[CCSD(T)//ωB97X-D3(BJ)] gas-phase DEA reaction RuH2 + e⁻ → RuH + H⁻ (remark: not checked against measurements): thermochemical reaction threshold ΔE(0 K) = 1.90 eV
[rev-vdW-DF2] reaction MoO2(acac)2* → MoO(acac)2* + O* on Mo(110) precovered with 3.4 C2H5 per nm², 1.75 nm² cell, acac: acetylacetonate: Mo-O bond length in the transition state (breaking bond) = 3.07 Å, magnitude of the imaginary frequency at the transition state in the rigid-slab approximation = 186 1/cm, net QTAIM charge on the adsorbate in the transition state = -2.84 e, ΔE_ZPE‡ for the forward reaction = -0.02 eV
[optB88-vdW//r²SCAN+rVV10] bare (001) face of TiSi2 in the C54 structure (Strukturbericht notation), reaction [C4H7O]* + Ru(tmm)(CO)3 → [C4H7O]Ru(tmm)(CO)2* + CO (Ru(tmm)(CO)3 = tricarbonyl(trimethylenemethane)ruthenium) at a full inhibitor layer of butanal (bound by butanal → C4H7O* + H*; 3.8 per nm²), less one molecule per cell,, 1.57 nm² cell (remark: not checked against measurements; the slab has a lower form): net reaction energy with reactants and products at infinite separation = 1.11 eV
[r²SCAN+rVV10] hydroxylated α-Al2O3(0001), with 15.3 bridging OH per nm², after adsorbing 2.9 HF per nm², reaction HF(g) → HF(surface, split or whole), 1.37 nm² cell (remark: not checked against measurements; a rebuilt layer, which a real surface needn't reach): average reaction energy from zero to this coverage = -1.36 eV, incremental reaction energy, averaged from 1.5 per nm² up to this coverage = -1.36 eV
[RPBE//rev-vdW-DF2] Al–acac bond breaking (Al(acac)I* → AlI* + acac*) on the Al/Ir-terminated IrAl(110) slab, acac: acetylacetonate (remark: DFT didn't follow the whole path): activation energy from the adsorbed reactant = 1.31 eV
[r2SCAN] Cu (space group Fm-3m), under a constant hydrostatic pressure of 8 GPa, in shear on (111) along [11-2], other stresses relaxed, stress and strain counted from the hydrostatic state: true shear stress at a shear strain of 1.4% = 0.57 GPa, true shear stress at a shear strain of 3.5% = 1.28 GPa, true shear stress at a shear strain of 7% = 2.14 GPa, true shear stress at a shear strain of 10.5% = 2.58 GPa, true shear stress at a shear strain of 11.4% = 2.62 GPa, true shear stress at a shear strain of 12.2% = 2.64 GPa
[scalar-relativistic ωB97M-V] He + Re system (two neutral atoms in free space), lowest electronic state found, relative to the separate atoms (remark: not checked against measurements; lacks spin-orbit coupling, which matters here): interatomic potential at 2 Å = 0.960 eV, interatomic potential at 2.2 Å = 0.606 eV, interatomic potential at 2.4 Å = 0.373 eV, interatomic potential at 2.6 Å = 0.222 eV, interatomic potential at 2.8 Å = 0.128 eV, interatomic potential at 3 Å = 0.070 eV
[ωB97X-D3(BJ)] transition state for the gas-phase protolysis reaction BCl3 + N2H4 → BCl2NHNH2 + HCl, singlet path: H-Cl distance (forming bond) = 1.65 Å, Mayer's bond order for the nascent hydrogen-chlorine bond = 0.46
[harmonic transition-state theory on rev-vdW-DF2] CH2CH* → CH2* + CH* on Al-terminated θ-CuAl2(001) (remark: this method missed its lab check on barriers): log10(k1/s⁻¹), forward step, T = 200 °C = -2.9, log10(k1/s⁻¹), forward step, T = 300 °C = -0.1, log10(k1/s⁻¹), forward step, T = 400 °C = 2.0, log10 kb (s⁻¹ per site, unit coverages) at 300 °C = -3.8
[CCSD(T)//PBE0-D3(BJ)] gas-phase reaction BMe2(NHtBu) → BMe2(NH2) + Me2C=CH2 (remark: not checked against measurements): 298 K reaction enthalpy = 57.1 kJ/mol
[r2SCAN] amorphous InGaZnO4 of low density (5.53 g/cm³), O atom (bonded to 2 In and 1 Ga; 3.19 Å from the defect) at an O vacancy holding one H (charge +1; as H on metal; the missing O was bonded to 2 In, 1 Ga and 1 Zn; nearest metals Ga at 1.8 Å, In at 2.2 Å, In at 2.6 Å, Zn at 3.6 Å and Zn at 3.7 Å) (remark: such values missed their lab check; a learned potential made the glass; includes a lasting rearrangement of the glass): ¹⁷O quadrupole coupling C_Q (eQV_zz/h) = 3.45 MHz, EFG tensor asymmetry = 0.23
[rev-vdW-DF2] reaction IrCp(CO)2* → Ir(cyclo[CCHCHCHCH])(CO)2* + H* on Ir(111) (remark: this method missed its lab check): activation energy from the adsorbed reactant = 0.69 eV, transition-state energy relative to the gas-phase reactant = -2.86 eV
[rev-vdW-DF2 on r²SCAN+rVV10 geometries] one Co atom on unsupported 1T-PtSe2 monolayer with one missing Pt atom (remark: the same calculation in r2SCAN+rVV10 missed its lab check; may not be converged): transition-state energy for penetration relative to the free atom = -2.17 eV, saddle-point energy for permeation through the sheet, relative to an adatom on the pristine sheet = 0.14 eV
[a collision-limit estimate on PBE0-D3(BJ)] gas-phase reaction TaCl4(iPr-amd) → TaCl4 + iPr-amd, iPr-amd: N,N'-diisopropylacetamidinato (remark: not checked against measurements): log10 of the upper limit to the high-pressure-limit rate constant (s⁻¹) at 200 °C = -20.8, log10 of the upper limit to the high-pressure-limit rate constant (s⁻¹) at 300 °C = -13.5, log10 of the upper limit to the high-pressure-limit rate constant (s⁻¹) at 400 °C = -8.3
[LDA] wurtzite-structure AlN with 6.25% cation-site occupancy by hafnium and 2.08% charge-compensating metal-site vacancies, (0001) film at +2% biaxial strain, one quasi-random Al44Hf3N48 cell (remark: not checked against measurements): vL along c at constant D = 8.91 km/s
[transition-state theory on HSE06-D3(BJ)//r²SCAN+rVV10] a-TiO2 with a surface OH coverage of 4.1 per nm², reaction Hf(MeCp)2Me(OMe) → Hf(MeCp)2(OMe)* + Me* (Hf(MeCp)2Me(OMe) = methoxo(methyl)bis(methylcyclopentadienyl)hafnium), 1.46 nm² cell, gas at 10 Pa (remark: r2SCAN+rVV10 missed its lab check on sticking probabilities; a lower path may exist; one patch of a glass that a learned potential made; the saddle covers only part of the step; with estimated vibrations): log10 of the forward rate constant from the adsorbed state (s⁻¹) at 250 °C = 4.0
[HSE06] O-site Cl in amorphous In-Zn mixed oxide ([In]:[Zn] = 1:5), at an O site originally bonded to Zn at 1.96 Å, Zn at 1.99 Å, Zn at 2.01 Å, Zn at 2.09 Å (remark: a learned potential made the glass; not checked against measurements; one site in one model): incorporation energy of ½Cl2 into the O vacancy (initial charge 0, final charge +1, Fermi energy at the CBM, negative if exothermic) = -1.84 eV, incorporation energy of ½Cl2 into the O vacancy (initial charge +2, final charge +1, Fermi energy at the CBM, negative if exothermic) = -1.24 eV
[transition-state theory with Eckart tunneling on ωB97M-V//ωB97X-D3(BJ)] gas-phase reaction Si(CH3)3(OCH3) + C6H5OH → Si(CH3)3(OC6H5) + CH3OH, second reactant: a molecular model of a phenolic hydroxyl; surface modeled: an oxidised carbon mask, or a resist (remark: not checked against measurements): log10 of the high-pressure-limit rate constant (cm³ molecule⁻¹ s⁻¹) at 100 °C = -32.1, log10 of the high-pressure-limit rate constant (cm³ molecule⁻¹ s⁻¹) at 200 °C = -28.8, log10 of the high-pressure-limit rate constant (cm³ molecule⁻¹ s⁻¹) at 300 °C = -26.6, log10 of the high-pressure-limit rate constant (cm³ molecule⁻¹ s⁻¹) at 400 °C = -25.1
[HSE06] Si(001)/SiO2/HfO2 stack, Si atom (bonded to 4 O at 1.60 to 1.64 Å; 2.9 Å into the amorphous SiO2 from the Si/SiO2 interface at the channel's upper face) in a stack (remark: one small model of the interface): q_IAO(Si) in the ground state = 1.82 e
[r²SCAN with HSE06 band edges] tetragonal rutile SnO2, tungsten interstitial (remark: a lower state may be missing; a further charge may be stable): lowest thermodynamically stable charge state = 2 e
[harmonic transition-state theory on r²SCAN+rVV10//rev-vdW-DF2] CCHCCHCHO* + O* -> CCHCCHCO* + OH* on Ru (0001) (remark: the same calculation in rev-vdW-DF2 missed its lab check on barriers): log10(kf/s⁻¹) at 200 °C, per site at unit coverages = -3.0, log10(kf/s⁻¹) at 300 °C, per site at unit coverages = -0.2, log10(kf/s⁻¹) at 400 °C, per site at unit coverages = 1.7, log10 kb (s⁻¹ per site, unit coverages) at 300 °C = 2.7
[B2GP-PLYP-D3(BJ)//ωB97X-D3(BJ)] reaction IrF2Cl(g) + e⁻ → IrF2⁺(g) + Cl(g) + 2e⁻ (remark: not checked against measurements): thermochemical reaction threshold ΔE(0 K) = 13.07 eV
[transition-state theory on r²SCAN+rVV10] non-crystalline Hf2Si2O5N2, reaction Si-N + H2O → Si-OH + H-N of one molecule with one Si-N bond, at one 1.69 Å bond picked as typical, with the attacked Si bonded to 2 O and 2 N, and the leaving N to 3 Si at angles of 120° and 151° to the bond (remark: not checked against measurements; a learned potential made the glass; other bonds change too; may be several orders of magnitude too high; the search is unsure in glasses with a metal; the attacked bond doesn't fully break; no tunnelling or back reaction): log₁₀ k_eff (effective rate per bond in s⁻¹, equilibrium with 1 bar gas, 25 °C) = -37.5
[HSE06] zircon-type HfSiO4, molybdenum on the hafnium site: E_ZPL (electron capture, initial charge +1) = 4.25 eV, E_rel (e⁻ capture at q = +1) = 1.55 eV, mean energy of the phonons coupled to electron capture by a center of charge +1 = 64 meV, lower bound on the Huang–Rhys factor S for electron capture in charge state +1 = 24.2, classical NMP barrier (e⁻ capture, initial charge state +1) = 1.18 eV, PL peak position for radiative electron capture by the +1 charge state = 2.70 eV
[transition-state theory on RPBE-D3(0) on r²SCAN+rVV10 geometries] single H2 molecule on freestanding graphene with a pore formed by removing one six-carbon ring and capping each of the 6 edge atoms with one H (remark: not checked against measurements; rough, by a factor of ten or more; no tunnelling): common logarithm of the passage rate in s⁻¹ through one opening from gas at 1 bar and 25 °C = -4.0, common logarithm of the passage rate in s⁻¹ through one opening from gas at 1 bar and 400 °C = 2.1
[HISS] one N atom replacing one O atom in amorphous In-Ga-Zn oxide (In:Ga:Zn atomic ratio 3:1:2), mean over sites, Fermi level at the conduction band minimum, against ½N2 and ½O2 (remark: a learned potential made the glass; not checked against measurements, and a related check on crystals missed; a single hole may be bound too weakly): formation energy at charge 0 = 4.78 eV
[PBEsol on r²SCAN geometries] an extra Na atom in amorphous Ta4N5, relaxed from the largest voids, mean over sites (remark: not checked against measurements; a learned potential made the glass; the glass settled further at some sites): incorporation energy with respect to bulk Na = 0.03 eV
[PBEsol ΔSCF on r²SCAN+rVV10 geometries] bare, unpassivated NiSi(010) (space group No. 62, Pnma setting, b shortest), C atom (in C4F5; bonded to 2 C, and to Ni of the surface) of reacted hexafluorobutadiene (split into C4F5 (on Ni and Si) and F (on Si)), coverage 0.89 per nm² (remark: its lab check passed, but had no case like this; the thin slab distorts; the surface is metastable, as it has a lower form; other products may be lower): C 1s BE (vs. EF, one-point calibration to experiment) = 283.35 eV
[LAK on r²SCAN geometries] amorphous Ga2O3 (a-Ga2O3), Ga atom (neighbours O at 1.89, 1.89, 1.90, 1.95 and 2.14 Å; nearest metal Ga at 2.87 Å; 4.27 Å from the defect) at an O vacancy holding one H (charge 0; as H on metal; the missing O was bonded to 3 Ga; nearest metals Ga at 1.6 Å, Ga at 1.8 Å, Ga at 2.0 Å, Ga at 3.2 Å and Ga at 3.4 Å) (remark: not checked against measurements; a learned potential made the glass; the isotropic part lacks core polarization; this form is never the stable one in HSE06): A_iso(⁶⁹Ga) = 78.6 MHz, ⁶⁹Ga principal HFCC (smallest in magnitude) = 75.6 MHz, intermediate-magnitude principal value of the ⁶⁹Ga hyperfine tensor = 75.9 MHz, largest-magnitude principal value of the ⁶⁹Ga hyperfine tensor = 84.3 MHz
[scalar-relativistic PBE0] an isolated pair of neutral Cl and Fe atoms, lowest electronic state found, relative to the separate atoms (remark: not checked against measurements): interatomic potential at 0.5 Å = 861.2 eV, interatomic potential at 0.6 Å = 499.2 eV, interatomic potential at 0.7 Å = 283.5 eV, interatomic potential at 0.8 Å = 160.6 eV, interatomic potential at 0.9 Å = 95.82 eV, interatomic potential at 1 Å = 60.42 eV
[HSE06 on r²SCAN+rVV10 geometries] NaCl-type Al0.67Sc0.33N with B substituting 2.08% of the cations, stress-free, one quasi-random Al31Sc16BN48 cell (remark: this method missed its lab check): theoretical band-gap energy (counting any defect levels) = 2.64 eV
[r²SCAN on r²SCAN+rVV10 geometries] non-crystalline Si3N4, one H2 molecule, at one cell's lowest site, centred 2.55 Å from the nearest atom of the undisturbed glass, closest contact H to N 2.20 Å (remark: not checked against measurements; a learned potential made the glass; for the intact gas, which may also react with the glass): dissolution energy (referenced to the free gas, negative if favorable) = 0.18 eV